Computed values

crystal, space group, case, theory, remark, result
Cu, Fm-3m, "cleavage through a sheet of Cr on Cu sites in the (111) plane, 4.52 Cr per nm² or 1 per 4 primitive cells of the plane, neutral cell, cut between atomic planes 2.06 Å apart", r2SCAN, -, energy per unit area to pull the two half-crystals rigidly apart by 2.2 Å 2.865 J m⁻²; rigid separation energy in the large-separation limit 3.144 J m⁻²
cobalt (Co), Fm-3m, "cleavage on the (100) plane, cut across the 1.73 Å interlayer gap", PBEsol, -, energy per unit area to pull the two half-crystals rigidly apart by 1.05 Å 3.265 J m⁻²; energy per unit area to pull the two half-crystals rigidly apart by 1.4 Å 4.243 J m⁻²; energy per unit area to pull the two half-crystals rigidly apart by 1.9 Å 5.122 J m⁻²; energy per unit area to pull the two half-crystals rigidly apart by 2.6 Å 5.704 J m⁻²; energy per unit area to pull the two half-crystals rigidly apart by 3.6 Å 5.946 J m⁻²; rigid separation energy in the large-separation limit 5.990 J m⁻²
NiAl, Pm-3m, "cleavage on the (100) plane, cut between atomic planes 1.43 Å apart, with Ni outermost on one side and Al on the other", r2SCAN, r2SCAN probably overstates the clean faces' magnetism, energy per unit area to pull the two half-crystals rigidly apart by 0.15 Å 0.107 J m⁻²; energy per unit area to pull the two half-crystals rigidly apart by 0.3 Å 0.381 J m⁻²; energy per unit area to pull the two half-crystals rigidly apart by 0.45 Å 0.752 J m⁻²; energy per unit area to pull the two half-crystals rigidly apart by 0.6 Å 1.196 J m⁻²; energy per unit area to pull the two half-crystals rigidly apart by 0.75 Å 1.638 J m⁻²; energy per unit area to pull the two half-crystals rigidly apart by 0.8 Å 1.783 J m⁻²
ruthenium metal (Ru), P63/mmc, "cleavage on the (11-20) plane, cut across the 1.35 Å interlayer gap", r2SCAN, r2SCAN probably overstates the clean faces' magnetism, energy per unit area to pull the two half-crystals rigidly apart by 1.4 Å 5.023 J m⁻²; energy per unit area to pull the two half-crystals rigidly apart by 1.9 Å 5.995 J m⁻²; energy per unit area to pull the two half-crystals rigidly apart by 2.6 Å 6.748 J m⁻²; energy per unit area to pull the two half-crystals rigidly apart by 3.6 Å 7.165 J m⁻²; rigid separation energy in the large-separation limit 7.306 J m⁻²
boron nitride (BN), P63/mmc, "cleavage on the (0001) plane, hexagonal layer structure, separated at a 3.26 Å interplanar gap, each half ending in B and N atoms", r²SCAN+rVV10, -, energy per unit area to pull the two half-crystals rigidly apart by 0.15 Å 0.011 J m⁻²; energy per unit area to pull the two half-crystals rigidly apart by 0.3 Å 0.037 J m⁻²; energy per unit area to pull the two half-crystals rigidly apart by 0.45 Å 0.069 J m⁻²; energy per unit area to pull the two half-crystals rigidly apart by 0.55 Å 0.092 J m⁻²; energy per unit area to pull the two half-crystals rigidly apart by 0.6 Å 0.104 J m⁻²; energy per unit area to pull the two half-crystals rigidly apart by 0.8 Å 0.148 J m⁻²
Si, Fd-3m, "cleavage through a sheet of Sb on Si sites in the (111) plane, 1.95 Sb per nm² or 1 per 4 primitive cells of the plane, neutral cell, cut between atomic planes 2.36 Å apart", r2SCAN, -, energy per unit area to pull the two half-crystals rigidly apart by 0.25 Å 0.229 J m⁻²; energy per unit area to pull the two half-crystals rigidly apart by 0.45 Å 0.580 J m⁻²; energy per unit area to pull the two half-crystals rigidly apart by 0.54 Å 0.750 J m⁻²; energy per unit area to pull the two half-crystals rigidly apart by 0.65 Å 0.959 J m⁻²; energy per unit area to pull the two half-crystals rigidly apart by 0.9 Å 1.404 J m⁻²; energy per unit area to pull the two half-crystals rigidly apart by 1.4 Å 2.109 J m⁻²
WSi2, I4/mmm, "cleavage on the (100) plane, C11b structure, cut between atomic planes 1.61 Å apart, with W and Si outermost on both sides", r2SCAN, -, energy per unit area to pull the two half-crystals rigidly apart by 1.4 Å 4.606 J m⁻²; energy per unit area to pull the two half-crystals rigidly apart by 1.9 Å 5.349 J m⁻²; energy per unit area to pull the two half-crystals rigidly apart by 2.6 Å 5.816 J m⁻²; energy per unit area to pull the two half-crystals rigidly apart by 3.6 Å 6.023 J m⁻²; rigid separation energy in the large-separation limit 6.096 J m⁻²
tantalum mononitride (TaN), P-6m2, "cleavage on the (10-10) plane, structure type: WC, bulk layer spacing at the cut: 1.70 Å, terminations of the two faces: N/Ta", r2SCAN, -, energy per unit area to pull the two half-crystals rigidly apart by 0.15 Å 0.294 J m⁻²; energy per unit area to pull the two half-crystals rigidly apart by 0.3 Å 0.992 J m⁻²; energy per unit area to pull the two half-crystals rigidly apart by 0.45 Å 1.884 J m⁻²; energy per unit area to pull the two half-crystals rigidly apart by 0.51 Å 2.260 J m⁻²; energy per unit area to pull the two half-crystals rigidly apart by 0.6 Å 2.822 J m⁻²; energy per unit area to pull the two half-crystals rigidly apart by 0.8 Å 4.004 J m⁻²
titanium monocarbide (TiC), Fm-3m, "cleavage on the (111) plane, cleavage between adjacent C and Ti planes spaced 1.25 Å apart", r2SCAN, r2SCAN probably overstates the clean faces' magnetism, energy per unit area to pull the two half-crystals rigidly apart by 0.15 Å 0.284 J m⁻²; energy per unit area to pull the two half-crystals rigidly apart by 0.3 Å 1.016 J m⁻²; energy per unit area to pull the two half-crystals rigidly apart by 0.45 Å 2.035 J m⁻²; energy per unit area to pull the two half-crystals rigidly apart by 0.6 Å 3.199 J m⁻²; energy per unit area to pull the two half-crystals rigidly apart by 0.69 Å 3.923 J m⁻²; energy per unit area to pull the two half-crystals rigidly apart by 0.8 Å 4.805 J m⁻²
magnesium aluminum oxide (MgAl2O4), Fd-3m, "cleavage on the (311) plane, spinel structure, a cut that shares one atomic plane's atoms between the two sides, with O outermost on both sides", r2SCAN, "may depend on the slab's thickness; this cut was chosen for its relaxed work, and a flat one may break fewer bonds", rigid separation energy in the large-separation limit 5.770 J m⁻²
NbAl3, I4/mmm, "cleavage on the (001) plane, D022 structure, cut between atomic planes 2.14 Å apart, with Al outermost on one side and Nb and Al on the other", r2SCAN, -, energy per unit area to pull the two half-crystals rigidly apart by 1.05 Å 2.511 J m⁻²; energy per unit area to pull the two half-crystals rigidly apart by 1.4 Å 3.299 J m⁻²; energy per unit area to pull the two half-crystals rigidly apart by 1.9 Å 4.020 J m⁻²; energy per unit area to pull the two half-crystals rigidly apart by 2.6 Å 4.456 J m⁻²; energy per unit area to pull the two half-crystals rigidly apart by 3.6 Å 4.629 J m⁻²; rigid separation energy in the large-separation limit 4.675 J m⁻²
table salt (NaCl), Fm-3m, "cleavage on the (211) plane, both surfaces Na–Cl terminated, initial interplanar distance 1.14 Å at the cleavage plane", r2SCAN, -, energy per unit area to pull the two half-crystals rigidly apart by 1.05 Å 0.511 J m⁻²; energy per unit area to pull the two half-crystals rigidly apart by 1.4 Å 0.715 J m⁻²; energy per unit area to pull the two half-crystals rigidly apart by 1.9 Å 0.955 J m⁻²; energy per unit area to pull the two half-crystals rigidly apart by 2.6 Å 1.188 J m⁻²; energy per unit area to pull the two half-crystals rigidly apart by 3.6 Å 1.369 J m⁻²; rigid separation energy in the large-separation limit 1.536 J m⁻²